{"compound": "gas-phase dissociation Fe(CO)3(NCMe) → Fe(CO)2(NCMe) + CO", "system": "NCMe: acetonitrile", "method": "r²SCAN-D4//ωB97X-D3(BJ)", "remark": "not checked against measurements; a ground state's spin is unsure", "BDE(0 K) [eV]": 1.71}
{"compound": "the gas-phase dissociation Ru(dmbd)(CO)3 → Ru(dmbd)(CO)2 + CO", "system": "dmbd: 2,3-dimethylbutadiene", "method": "B2GP-PLYP-D3(BJ)//ωB97X-D3(BJ)", "remark": "not checked against measurements", "BDE(0 K) [eV]": 1.87}